DFT results

BeGa2GeN4 in Pmn21 was studied in r²SCAN, where its volume equals 10.3 Å³ per atom.

Within r²SCAN, HfV2Co in Cm is found to have a volume of 14.6 Å³ per atom.